DFT results

compound & symmetry & system & method & atomic volume [A^3/atom] \\
\hline
Ni$_{4}$SiGe$_{3}$ & Pm & biaxially strained by +1% in the (001) plane & MACE-MPA-0 (machine-learned potential) & 13.4 \\